When defect chalcopyrite Ga₂ZnTe₄ is calculated with DFT-PBEsol, the elastic constant C44 is 29.07 GPa, the highest zone-centre vibration of the computed cell is 213.9 cm⁻¹, the Poisson's ratio (Hill average) is 0.243, the longitudinal speed of sound in a polycrystal is 3.329 km/s, the transverse speed of sound in a polycrystal is 1.939 km/s and the elastic Debye temperature is 207.1 K.
When Ti₂HfC₃ (I4/mmm) is calculated with SevenNet-l3i5 (machine-learned potential), the elastic constant C44 is 151.4 GPa, the Poisson's ratio (Hill average) is 0.213, the longitudinal speed of sound in a polycrystal is 7.792 km/s, the transverse speed of sound in a polycrystal is 4.705 km/s and the elastic Debye temperature is 693.9 K.
When Al2PAs (R3m) is calculated with PET-OMAD-S (machine-learned potential), the elastic constant C44 is 33.96 GPa, the Poisson's ratio (Hill average) is 0.282, the Vickers hardness (empirical estimate) is 5.844 GPa, the longitudinal speed of sound in a polycrystal is 6.442 km/s, the transverse speed of sound in a polycrystal is 3.552 km/s and the elastic Debye temperature is 422.9 K.
We ran EAM (force field) on TiTaCo6 (P-6m2) and found that its elastic constant C44 is 56.15 GPa, its Poisson's ratio (Hill average) is 0.348, its longitudinal speed of sound in a polycrystal is 5.259 km/s, its transverse speed of sound in a polycrystal is 2.538 km/s and its elastic Debye temperature is 366.7 K.
When Cs2GeH6 (Fm-3m) is calculated with DFT (LDA), the elastic constant C44 is 8.85 GPa, the Poisson's ratio (Hill average) is 0.331, the longitudinal speed of sound in a polycrystal is 3.168 km/s, the transverse speed of sound in a polycrystal is 1.592 km/s and the elastic Debye temperature is 214.3 K.
When stishovite (SiO2) (P42/mnm) (at 16 GPa) is calculated with PET-OMAD-S (machine-learned potential), the elastic constant C44 is 266.8 GPa, the Poisson's ratio (Hill average) is 0.239, the longitudinal speed of sound in a polycrystal is 12.19 km/s, the transverse speed of sound in a polycrystal is 7.138 km/s and the elastic Debye temperature is 1205 K. Measurements on SiO2 (stishovite, P42/mnm) at ambient pressure find a C44 of 258 GPa (Brillouin scattering), a Poisson's ratio of 0.217, a longitudinal speed of sound of 11.7 km/s (298 K, isotropic average from elastic moduli), a transverse speed of sound of 7.16 km/s (300 K) and a Debye temperature of 1217 K (from elastic constants, from room-temperature mean sound velocity).
We ran DFT-PBEsol on L12 SnPt₃ (P = 6 GPa) and found that its elastic constant C44 is 90.85 GPa, its Poisson's ratio (Hill average) is 0.365, its longitudinal speed of sound in a polycrystal is 4.438 km/s, its transverse speed of sound in a polycrystal is 2.045 km/s and its elastic Debye temperature is 274.0 K.
When TaHfC2 (P4/mmm) is calculated with PET-OMAD-S (machine-learned potential), the elastic constant C44 is 128.0 GPa, the Poisson's ratio (Hill average) is 0.240, the longitudinal speed of sound in a polycrystal is 5.959 km/s, the transverse speed of sound in a polycrystal is 3.484 km/s and the elastic Debye temperature is 509.6 K.